Computed values

crystal & symmetry & system & functional & remark & result \\
\hline
Ag2ZnGeS4 & Pmn2_1, #31 & - & r2SCAN & - & largest longitudinal e 0.31 C/m²; largest longitudinal d 6.3 pC/N; largest shear d 13.8 pC/N; size of hydrostatic d 0.2 pC/N; largest longitudinal g 79.4 mV m/N; largest thickness coupling k2 1.0 % \\
ZnBeSe2 & P-4m2 & holes & HSE06 with spin–orbit coupling & - & highest power factor over relaxation time (with a coefficient of at least 100 microvolt per K, 300 K) 6.3 ×10¹⁰ W/(m K² s); highest power factor over relaxation time (with a coefficient of at least 100 microvolt per K, 600 K) 23 ×10¹⁰ W/(m K² s) \\
AlGeSe & R$\bar{3}$m & - & r2SCAN+rVV10 and r2SCAN & - & mean longitudinal polar phonon 40 meV \\
Ru$_{7}$IrO$_{16}$ & Immm & - & r2SCAN & without LO-TO splitting & top optical phonon 710 cm⁻¹ \\
CaSn$_{2}$Te$_{3}$ & Immm & evaluated at temperature T = 300 K & r2SCAN+rVV10 & - & median speed (heat carriers along the worst direction) 1.3 km/s; median lifetime (heat carriers along the worst direction) 4.5 ps \\
Li2ZnSn & Fm-3m & electrons & HSE06 with spin–orbit coupling & - & Seebeck coefficient at 900 K (doping 1e+18 per cm³) 5 μV/K; Seebeck coefficient at 900 K (doping 1e+19 per cm³) 5 μV/K; Seebeck coefficient at 900 K (doping 1e+20 per cm³) 5 μV/K; Seebeck coefficient at 900 K (doping 1e+21 per cm³) 5 μV/K \\
K$_{2}$ZnSi$_{2}$O$_{6}$ & C222$_{1}$ & - & r2SCAN & - & mean on site force constant (K) 38 N/m; mean on site force constant (Zn) 202 N/m; mean on site force constant (Si) 743 N/m; mean on site force constant (O) 313 N/m \\
Sn$_{5}$Se$_{7}$ & C2/m & evaluated at temperature T = 300 K & r2SCAN+rVV10 & - & lattice thermal conductivity within one 100 nm grain (a) 0.57 W/(m K); lattice thermal conductivity within one 100 nm grain (b) 1.5 W/(m K); lattice thermal conductivity within one 100 nm grain (c) 0.41 W/(m K) \\